Calculated properties

the gas-phase insertion AlH(CH3)2 + SiCl2 → AlH(SiCl2CH3)(CH3) was studied in r2SCAN-D4//ωB97X-D3(BJ), where its ΔH_rxn at 298 K equals -165.1 kJ mol⁻¹. Within ωB97M-V/SMD//B3LYP-D4, the second transition state in the aqueous cleavage of the Si-N bond of Si(NH2)3-NHSiH3 (a cluster model of silicon nitride) by acid hydrolysis with H3O⁺ (3 further explicit waters, etchant at 1 mol/L, associative path; at this point: 3 H transfers) is found to have a Wiberg index of the scissile Si–N bond to the leaving group of 0.76, an IAO charge on the central Si atom of 1.72 e and an IAO-derived partial atomic charge on the N being displaced of -1.18 e. Within ωB97X-D3(BJ), gaseous NbBr2⁻ (quintet, anion of: niobium dibromide) (remark: a ground state's spin is unsure) is found to have a q_Hirshfeld(Nb) of -0.07 e, a Hirshfeld charge on each Br atom of -0.47 e, a Hirshfeld spin density on Nb of 3.77 and a Hirshfeld spin population ρ_spin of each Br of 0.11. Within ωB97M-V//ωB97X-D3(BJ), the gas-phase dissociation InMe2(NH3)⁻ (in loosely held pieces) → InMe(NH3)⁻ (as loosely held pieces) + CH3 (remark: not checked against measurements) is found to have a reaction energy for dissociation at 0 K of 2.29 eV. Within vdW-DF2, CO on clean Rh(111) (coverage 1.01 × 10¹⁴ cm⁻², molecular state) is found to have a d_min(C_ads-Rh_surf) of 2.13 Å. Within PBE0-D3(BJ)//ωB97X-D3(BJ), gaseous BClBr2 (name: dibromochloroborane) is found to have an ionization energy without geometry relaxation of 10.45 eV and an IP_ad of 10.27 eV. interstitial C at the coincidence interface of Al3Sc(111) with Ti(0001) (one solute atom per 0.87 nm², matched at 1:4 surface cells, rotated by 0°, Ti strained by -1.6% and -1.6%) was studied in RPBE (remark: the same calculation in r2SCAN missed its lab check; an idealized interface, with no sites tried inside the Ti; a lower, rearranged form isn't counted; the conductor would break within itself first), where its Rice-Wang change in cleavage work per impurity atom (negative when embrittling), impurity left on the Al3Sc side of the cleaved interface equals 0.75 eV. Within r2SCAN+rVV10, the band of the Si-H stretch of SiH bonded to C and two Si (one mode per cell) at the reacting site after the step Si2H6(g) → Si2H5* + H* (at the two atoms of one dimer (bare Si and bare C)) on pristine Si(001)(2×1) (computational cell 2.4 nm² in area) (remark: the product may have lower forms) is found to have a vibrational frequency in the harmonic approximation of 2157 cm-1, an anharmonic wavenumber ν̃_anh (Morse approximation) of 2078 cm-1 and an ω_harm (D in place of H) of 1549 cm-1. an adlayer of TiCp on Al-terminated Al3Ti(110) (1.4 nm² cell) was studied in r2SCAN+rVV10//rev-vdW-DF2 (remark: not checked against measurements; the program warned about an electronic state), where its E_form per adsorbate (mean, 4.3 nm⁻², reference states Ti(s), CH4(g), H2(g)) equals 4.81 eV. Within LAK on r2SCAN geometries, an O atom (bonded to 3 Ga; 2.87 Å from the defect) at an O vacancy holding two H (charge +2; as one H on metal and a hydroxyl; the missing O was bonded to 2 In and 1 Ga; nearest metals Ga at 1.9 Å, In at 2.3 Å, In at 2.3 Å, Ga at 3.6 Å and In at 3.7 Å) in amorphous In-Ga oxide (In:Ga = 1:1) (remark: such values missed their lab check; a learned potential made the glass) is found to have a ¹⁷O NMR quadrupolar coupling parameter C_Q of 5.47 MHz. Within ωB97M-V//PBE0-D3(BJ), the gas-phase reaction CaCp2 + H2O → CaCp(OH) + CpH (remark: not checked against measurements; the saddle lies below the separated products; the barrier from the reactants' complex may be much higher) is found to have an enthalpy of activation at 298 K (one step, relative to separated reactants) of 24.7 kJ mol⁻¹, a ΔG^‡ at 298 K, 1 bar for one step, referenced to isolated reactants of 64 kJ mol⁻¹, a ΔG^‡ at 500 K, 1 bar for one step, referenced to isolated reactants of 92 kJ mol⁻¹ and a ΔG^‡ at 700 K, 1 bar for one step, referenced to isolated reactants of 119 kJ mol⁻¹. Within rev-vdW-DF2//r2SCAN+rVV10, the reaction Ru(tmm)(CO)3 → Ru(tmm)(CO)2* + CO (Ru(tmm)(CO)3 = tricarbonyl(trimethylenemethane)ruthenium) at a full inhibitor layer of trimethoxy(propyl)silane (bound by Si(nPr)(OMe)3 + H* → SiC5H13O2* + CH4O; 1.8 per nm²), less one molecule per cell, on H/O/TiN(111) with a full O layer on the next-layer N sites and an H:O ratio of 1:3, H sitting on O (1.62 nm² of surface per supercell) (remark: not checked against measurements; a spectator ligand has slipped on or left its metal; from a constrained structure, not a true saddle; other bonds change too; the top may be a constrained point on the way into the layer) is found to have an ETS relative to the separated reactants of 1.51 eV, an Ea from the adsorbed state of 2.19 eV and a transition-state energy difference between the inhibited and uninhibited surfaces (inhibited − uninhibited, each at its best site) of 0.32 eV. Within ωB97M-V/SMD//B3LYP-D4, the aqueous cleavage of the Si-O bond of Si(OH)2-O in the ring Si(OH)2O(SiH2O)2 (a cluster model of strained SiO2) by water (helped by H3PO4) (extra explicit waters: 3, etchant: 1 M, mechanism: associative) (remark: this method missed its lab check; in ωB97M-V/SMD it lies below a neighboring minimum, so is no barrier from that side) is found to have a Gibbs free energy change from the isolated reactants to the second transition state (hydrogen transfer) at 25 °C of 67.0 kJ mol⁻¹. A surface Hf atom (bonded to 7 O; 1.8 Å below the adsorbate-free surface's top heavy atom) beside intact adsorbed Hf(OMe)4 on hydroxylated monoclinic HfO2 (-111) facet with 2.3 terminal OH and 2.3 μ-OH groups per nm² (surface concentration Γ = 0.76 nm⁻²) was studied in HSE06 ΔSCF on r2SCAN+rVV10 geometries (remark: its lab check passed, but had no case like this; a bond of the surface opens; less sure for a transition metal in a compound), where its Hf 4f7/2 core-level shift with respect to the substrate line equals 0.03 eV. Within r2SCAN-D4//ωB97X-D3(BJ), the gas-phase conversion of Hf(CH3O)4 to Hf(CH3O)3Cl via protonolysis by HCl with release of CH3OH (remark: the same calculation in ωB97M-V missed its lab check on transition metals' reaction enthalpies) is found to have a ΔH_rxn at 298 K of -38.2 kJ mol⁻¹. Within rev-vdW-DF2//PBE0-D3(BJ), the gas-phase reaction WOBr4 → WOBr3 + Br (remark: not checked against measurements) is found to have an enthalpy of reaction at 298 K of 237.3 kJ mol⁻¹. polar orthorhombic Hf0.5Zr0.5O2 (space group 29) with cation-site La at 18.8% and compensating O vacancies on 4.69% of the O sublattice (stress-free, Hf13Zr13La6O61 SQS supercell, one configuration) was studied in DFT-HSE06 (remark: not checked against measurements; the polar phase is strongly distorted), where its calculated energy band gap (counting any defect levels) equals 5.4 eV. A N atom occupying an O lattice site complexed with a vacancy on the Al sublattice (N_O–V_Al) in alpha-aluminum(III) oxide (space group R-3c, rhombohedral) (charge -3, spin 1/2, about C1 symmetry, nucleus: Al with 1 N at 1.82 Å and 5 O at 1.89 to 2.01 Å, 1.82 Å from the atom with the most spin) was studied in DD-PBE0 on HSE06 geometries (remark: the isotropic part lacks core polarization), where its a_iso(²⁷Al) equals -41.2 MHz and its ²⁷Al anisotropic hyperfine constant b (A∥ = a + 2b) equals -0.91 MHz. the reaction 1.321 NbSi2(s) + NbI5(g) → 0.4643 Nb5Si3(s) + 5/4 SiI4(g) was studied in r2SCAN+rVV10//rev-vdW-DF2 (remark: this method missed its lab check, putting depositions too far uphill), where its reaction energy (electronic) equals -0.27 eV, its Gibbs free energy of reaction at 200 °C and 1 bar partial pressure of each gas equals -0.43 eV, its Gibbs free energy of reaction at 300 °C and 1 bar partial pressure of each gas equals -0.46 eV and its Gibbs free energy of reaction at 400 °C and 1 bar partial pressure of each gas equals -0.50 eV. Within optB88-vdW//rev-vdW-DF2, Al(CH3)3_ads on ruthenium (10-11) (remark: the same calculation in rev-vdW-DF2 missed its lab check; some starts fell apart, so it may be short-lived) is found to have an adsorption energy ΔE_ads (exothermic negative) of -2.25 eV and a formation energy referenced to solid Al and gas-phase CH4 and H2 of -0.43 eV. Tricarbonyl(trimethylenemethane)ruthenium adsorbed on a full inhibitor layer of acetic acid (bound by AcOH + OH* → C2H3O2* + H2O; 0.7 per nm²) on methylated amorphous SiO2 (a model of SiOCH), with 2.8 Si-CH3 and 1.4 OH per nm² (1.45 nm² cell) was studied in optB88-vdW//r2SCAN+rVV10 (remark: not checked against measurements; one patch of a glass that a learned potential made; the slab may have a lower form), where its molecular adsorption energy (negative if bound) equals -0.68 eV. the gas-phase reaction In(NiPr2)3 → InH(NiPr2)2 + iPrN=CMe2 was studied in transition-state theory on PBE0-D3(BJ) (remark: not checked against measurements), where its decadic logarithm of k∞ in s⁻¹ at a temperature of 200 °C equals -1.7, its decadic logarithm of k∞ in s⁻¹ at a temperature of 300 °C equals 0.9 and its decadic logarithm of k∞ in s⁻¹ at a temperature of 400 °C equals 2.7. Within PBEsol ΔSCF on r2SCAN geometries, an Y atom occupying a Ti lattice site (Y_Ti) in anatase titanium(IV) oxide (charge -1, atom: Ti with 6 O at 1.91 to 2.00 Å, 3.1 Å from the defect) (remark: such values missed their lab check, which had only other elements) is found to have a binding-energy shift of the Ti 2p photoemission peak from its position in the defect-free material of -0.16 eV. (tert-butyl)(dimethylamino)dimethylsilane adsorbed on bare Cu(111) (0.88 nm² cell) was studied in transition-state theory on r2SCAN+rVV10, where its Arrhenius E_des for intact molecular desorption at 250 °C equals 0.84 eV, its log10 of the prefactor of molecular desorption in s⁻¹ at 250 °C equals 17.4, its log10(k_des/s⁻¹) for molecular desorption at 150 °C equals 7.3, its log10(k_des/s⁻¹) for molecular desorption at 250 °C equals 9.3, its log10(k_des/s⁻¹) for molecular desorption at 350 °C equals 10.5 and its log10(k_des/s⁻¹) for molecular desorption at 450 °C equals 11.5. wurtzite AlN with Hf on 4.17% of the cation sites and C on 4.17% of the anion sites (stress-free, one quasi-random Al46Hf2C2N46 cell) was studied in r2SCAN+rVV10, where its mean Bader charge on Al atoms equals 2.50 e, its mean Bader charge on Hf atoms equals 2.36 e, its mean Bader charge on N atoms equals -2.47 e and its mean Bader charge on C atoms equals -3.03 e. the gas-phase dissociation GaH2(NMe2) → GaH(NMe2) + H was studied in ωB97M-V//ωB97X-D3(BJ) (remark: not checked against measurements), where its bond dissociation energy at 0 K equals 3.49 eV. Within transition-state theory with Eckart tunneling on ωB97M-V//ωB97X-D3(BJ) (ωB97X-V for some structures), the reaction MoOCl4(g) + SiH4(g) → MoO(SiH3)Cl3(g) + HCl(g) (remark: not checked against measurements) is found to have a log10(k∞/cm³ molecule⁻¹ s⁻¹) at 100 °C of -29.9, a log10(k∞/cm³ molecule⁻¹ s⁻¹) at 200 °C of -26.3, a log10(k∞/cm³ molecule⁻¹ s⁻¹) at 300 °C of -23.9 and a log10(k∞/cm³ molecule⁻¹ s⁻¹) at 400 °C of -22.1. Within DFT-r2SCAN, C at a vacancy trap site in Ta (elemental tantalum) (space group Im-3m, cubic) (exposed to CH4 and H2 at 1 bar each, equilibrium vacancy population, compound formation suppressed) (remark: not checked against measurements) is found to have a log10 of the carbon solubility (atoms per host atom) at 100 °C of -25.1, a log10 of the carbon solubility (atoms per host atom) at 400 °C of -11.0 and a log10 of the carbon solubility (atoms per host atom) at 800 °C of -4.2. Within DFT-r2SCAN, F on C's site next to N on C's site in 4H-SiC (space group P63mc) (4H polytype, charge 0, C1 symmetry, atom: the defect's N, with 3 Si as neighbours) is found to have an Einstein frequency along the stiffest axis (all other atoms fixed) of 813 cm-1, an Einstein wavenumber along the intermediate principal axis (all other atoms fixed) of 716 cm-1 and an Einstein wavenumber along the softest principal axis (all other atoms fixed) of 506 cm-1. the gas-phase dissociation Ge(O)H → GeH + O was studied in r2SCAN-D4//ωB97X-D3(BJ) (remark: not checked against measurements), where its bond dissociation energy at 0 K equals 4.80 eV. Within r2SCAN (VASP), substitutional P solute on the As site at a coherent (111) twin boundary in GaAs (gallium monoarsenide) (space group F-43m, cubic) (rotation twin boundary, defect charge 0, with respect to the same defect in the bulk) (remark: not checked against measurements) is found to have a relative energy of the site with local hexagonal stacking 1.2 Å from the fault midplane on the cation-face side of 0.008 eV, a relative energy of the site in a cubic-stacked layer 2.1 Å from the fault centre towards the anion-terminated face of 0.000 eV, an E_seg (cubic stacking, 4.5 Å from the fault midplane toward the cation face) of 0.000 eV and a relative energy of the site in a cubic-stacked layer 5.3 Å from the fault centre towards the anion-terminated face of 0.000 eV. CH3C(CH)NCH on Si-terminated CoSi2(111) was studied in optB88-vdW//rev-vdW-DF2 (remark: the same calculation in rev-vdW-DF2 missed its lab check), where its formation energy taking CH4(g), NH3(g) and H2(g) as reference states equals 4.37 eV.